Calculated properties

Within r²SCAN, the Ti-Zn compound Ti3Zn7 (#12) is found to have a formation energy of -0.20 eV per atom.
C15H7F3N2OS (#2) was studied in r2SCAN+rVV10, where its formation energy equals -0.18 eV per atom.